{"formula": "L12 Ni3Ge", "case": "P = 6 GPa", "xc": "SCAN", "mean Fermi velocity ⟨vF⟩ [10⁵ m/s]": 1.710}
{"formula": "CoRu", "sg": "P4/nmm", "xc": "PBE", "magnetization M [Bohr magnetons per atom]": 0.6}